RPBE//rev-vdW-DF2 run on the reaction Pt(CH3)2(CO)2* → Pt(CH3)2(CO)* + CO* on Si-terminated PtSi(011) (axes b < a < c) precovered with 5.7 Cl per nm², 1.58 nm² cell (remark: the surface itself rearranges; the reactant is unbound in this method, so this means little) finished: forward barrier Ea,fwd, referenced to the adsorbed reactant = 1.68 eV
DD-r²SCAN run on c-elemental silicon, Ga substitutional adjacent to a Ga substitutional (GaSi–GaSi), total magnetic moment 1 μB for q = -1 and 0 μB for q = -2 (remark: the pair isn't bound at some charges; such values missed their lab check) finished: vertical photoionization energy for electron emission from charge state -2 = 0.46 eV, vertical emission energy for radiative capture of a hole by the defect in charge state -2 = 0.69 eV, vertical photoionization energy for hole emission from charge state -1 = 1.10 eV
HISS run on complex of one oxygen vacancy and 2 hydrogen atoms near the interface of Al2O3 on GaN(0001), 4.8 Å from the Ga-face GaN (0001) interface (interface 1) into the amorphous Al2O3 (remark: one site in one model; a lower state of another sort isn't counted; a lower structure may be missing; not checked against measurements) finished: passivation reaction energy relative to H2 molecules, with the Fermi level at GaN midgap (negative if exothermic) = -1.57 eV
PBE0-D3(BJ)//ωB97X-D3(BJ) run on the gas-phase abstraction Cu(Me-amd) + H → Cu(CH3NC(CH3)NCH2) + H2, Me-amd: N,N'-dimethylacetamidinate (remark: the same calculation in ωB97M-V missed its lab check on transition metals' reaction enthalpies) finished: ΔH_rxn at 298 K = -103.7 kJ/mol
r2SCAN run on Cu (space group Fm-3m), cleavage through a sheet of Ru on Cu sites in the (111) plane, 9.04 Ru per nm² or 1 per 2 primitive cells of the plane, neutral cell, cut between atomic planes 2.06 Å apart (remark: not checked against measurements) finished: rigid ΔW_sep per Ru atom (doped minus pure crystal) = 0.23 eV, theoretical cohesive strength for rigid-block separation = 25.2 GPa, relative change in cohesive strength (peak traction) vs. the pure crystal = 13.2 %
LAK on r²SCAN geometries run on GaP (F-43m) with Zn on 1.56% of the Ga sites (3.9×10²⁰ cm⁻³), periodic array of neutral dopants, at the undoped r2SCAN lattice, no spin-orbit coupling (remark: the same calculation in HSE06 missed its lab check) finished: calculated bandgap shift upon doping, measured between the host-like band edges = -0.031 eV
HSE06 run on β-gallium sesquioxide, Li incorporated on the Ga sublattice adjacent to an interstitial H atom (Li_Ga–H_i), charge 0, spin 1/2, on the Ga site with 4 O at a mean 1.84 Å, about C1 symmetry, nucleus: Ga with 4 O at 1.82 to 1.86 Å, 3.3 Å from the atom with the most spin (remark: the isotropic part lacks core polarization) finished: ⁶⁹Ga principal hyperfine coupling constant (smallest in magnitude) = -15.1 MHz, middle principal value of A(⁶⁹Ga) by magnitude = -16.4 MHz, gallium-69 hyperfine parameter along the principal axis of strongest coupling = -16.7 MHz
HSE06 run on near-interfacial H_i defect in an a-HfO2/a-Al2O3 stack, within amorphous Al2O3, 1.0 Å off interface 1, attached to 1 O in charge state q = +1, to 1 Al and 1 Hf in charge state q = -1 (remark: one site in one model; the H stays a proton, with its electrons on the stack's own atoms; this method missed its lab check) finished: effective correlation energy U_eff at charge state 0 = -2.50 eV